Calculated properties

polar orthorhombic (Pca21) ZrO₂ with Ce on 12.5% of the cation sites, Zr₂₈Ce₄O₆₄ SQS (one configuration), (111) film strained biaxially by 0%, collective polarization reversal, anions crossing the cation planes, Pbcm-mediated | PBEsol (remark: not checked against measurements) | switching barrier E_b 138.3 meV per formula unit | energy of the polarization-reversed state with respect to the starting state, for a fixed dopant arrangement -0.2 meV per formula unit | ½ΔP on switching, c-axis component 71.1 μC/cm²
polar orthorhombic (Pca21) ZrO₂ with Sn on 6.25% of the cation sites, Zr₃₀Sn₂O₆₄ SQS (one configuration), (001) film strained biaxially by -2%, collective polarization reversal, o-t-o path | r²SCAN (remark: not checked against measurements) | switching barrier E_b 45.5 meV per formula unit | energy of the polarization-reversed state with respect to the starting state, for a fixed dopant arrangement 0.8 meV per formula unit | ½ΔP on switching, c-axis component 57.5 μC/cm²
Al- and Mo-codoped o-HfO₂ (Pca2₁), Al at 12.5% and Mo at 6.25% of the cation sublattice, unstressed, one Hf₂₆Al₄Mo₂O₆₄ SQS, uniform polarization inversion, polar → tetragonal → reversed polar | PBEsol (remark: not checked against measurements; the tetragonal structure is distorted) | switching barrier E_b 18.3 meV per formula unit | energy of the polarization-reversed state with respect to the starting state, for a fixed dopant arrangement -11.8 meV per formula unit | ½ΔP on switching, c-axis component 40.2 μC/cm²
(Ca, Hf)-codoped w-AlN with Ca on 8.33% and Hf on 8.33% of cation sites, biaxially strained (-1%) (0001) film, single Al₄₀Ca₄Hf₄N₄₈ SQS, coherent polarization reversal through the layered hexagonal phase | LDA (remark: not checked against measurements) | switching barrier E_b 399.9 meV per formula unit | energy of the polarization-reversed state with respect to the starting state, for a fixed dopant arrangement 16.5 meV per formula unit | ½ΔP on switching, c-axis component 129.0 μC/cm²
scandium-doped Hf₀.₇₅Zr₀.₂₅O₂ in the polar Pca2_1 phase, Sc on 12.5% of cation sites with compensating V_O on 3.12% of O sites, unstressed, one Hf₂₁Zr₇Sc₄O₆₂ SQS, uniform polarization inversion, polar → tetragonal → reversed polar | r²SCAN (remark: not checked against measurements) | switching barrier E_b 29.7 meV per formula unit | energy of the polarization-reversed state with respect to the starting state, for a fixed dopant arrangement 6.1 meV per formula unit | ½ΔP on switching, c-axis component 41.2 μC/cm²
wurtzite ZnO with Ge on 2.08% of the cation sites and compensating vacancies on 2.08% of the cation sites, stress-free, one quasi-random Zn46GeO48 cell, lowest unconstrained path found for polarization reversal in 48 formula units | LDA (remark: not checked against measurements) | switching barrier E_b 59.0 meV per formula unit
La–Y co-doped polar o-phase HfO₂ (Pca2_1) with La on 3.12% and Y on 3.12% of cation sites, compensated by vacancies on 1.56% of O sites, stress-free, single Hf₃₀LaYO₆₃ special quasirandom structure, collective polarization reversal through the Pbcm intermediate with oxygen crossing the cation planes | r²SCAN+rVV10 (remark: not checked against measurements) | switching barrier E_b 154.3 meV per formula unit | energy of the polarization-reversed state with respect to the starting state, for a fixed dopant arrangement -3.6 meV per formula unit | ½ΔP on switching, c-axis component 66.2 μC/cm²
europium-doped Hf₀.₅Zr₀.₅O₂ in the polar Pca2_1 phase, Eu on 6.25% of cation sites with compensating V_O on 1.56% of O sites, stress-free, single Hf₁₅Zr₁₅Eu₂O₆₃ special quasirandom structure, collective polarization reversal through the Pbcm intermediate with oxygen crossing the cation planes | LDA (remark: not checked against measurements) | switching barrier E_b 140.7 meV per formula unit | energy of the polarization-reversed state with respect to the starting state, for a fixed dopant arrangement 3.6 meV per formula unit | ½ΔP on switching, c-axis component 66.0 μC/cm²
polar o-HfO₂ (Pca21) with 12.5% La on the cation sublattice in adjacent-site clusters and 3.12% compensating vacancies on the O sublattice, σ = 0, Hf₂₈La₄O₆₂ cell, lowest unconstrained +P → −P path found for 32 f.u. | HSE06 on r²SCAN+rVV10 geometries (remark: not checked against measurements; the polar phase is strongly distorted) | switching barrier E_b 5.5 meV per formula unit
wurtzite ZnO with Cd on 25% of the cation sites, (0001) film at -1% biaxial strain, one quasi-random Zn36Cd12O48 cell, lowest unconstrained path found for polarization reversal in 48 formula units | HSE06 on r²SCAN+rVV10 geometries (remark: not checked against measurements) | switching barrier E_b 57.2 meV per formula unit
wurtzite ZnO with Ca on 8.33% of the cation sites, (0001) film at +2% biaxial strain, one quasi-random Zn44Ca4O48 cell, lowest unconstrained path found for polarization reversal in 48 formula units | r²SCAN (remark: not checked against measurements) | switching barrier E_b 43.9 meV per formula unit
oxygen-deficient ferroelectric o-phase HfO₂ (Pca2_1), uncompensated, O-site vacancy fraction 1.56%, biaxially strained (0%) (001) film, Hf₃₂O₆₃ cell, single-domain polarization reversal passing through the tetragonal phase | HSE06 on r²SCAN+rVV10 geometries (remark: not checked against measurements) | switching barrier E_b 80.1 meV per formula unit